Task: estimate the r2SCAN+rVV10 result for Bi<sub>3</sub>InTe<sub>6</sub> (R3m).
Answer: mass per unit volume 7.35 g/cm^3, energy above the convex hull of competing phases 9 meV per atom and energy of cohesion 2.83 eV/atom

Task: estimate the r²SCAN result for ZrTi2O (Cmmm).
Answer: bulk elastic modulus 152 GPa